Within vdW-DF3-opt2, zirconium(IV) telluride (space group P-3m1) is found to have a V/N of 30 Å3/atom.

ScNi₄Sn (space group F-43m) was studied in r2SCAN meta-GGA, where its magnetic moment equals 0.0 μB/atom.

Y₂NiB₁₀ (space group Pbam) was studied in r2SCAN meta-GGA, where its second-highest principal plasma energy divided by the highest equals 0.95, its total solar absorptance of a smooth, flat surface equals 54 %, its light transmittance τv of a layer of thickness 10 nm under daylight illumination equals 35 %, its plasmonic quality factor −ε1/ε2 at 633 nm equals 0.00, its optical reflectivity at a wavelength of 633 nm equals 43 % and its polarization contrast in reflectance at 633 nm equals 11 points.

Within Boltzmann equation in r2SCAN+U, α-Cu3V2O8 (space group P-1) (remark: without scattering by spins) is found to have a ratio of maximum to minimum directional lattice thermal conductivity at 300 K from the Boltzmann transport equation with r2SCAN+U of 2.88, a lowest directional κL at 300 K (r2SCAN+U, phonon BTE) of 1.46 W m⁻¹ K⁻¹, a directionally averaged κL at 300 K (BTE, r2SCAN+U) of 2.91 W m⁻¹ K⁻¹ and a mean phonon thermal conductivity κph at 300 K and 50 nm grain size calculated using r2SCAN with a Hubbard U correction of 2.2 W m⁻¹ K⁻¹.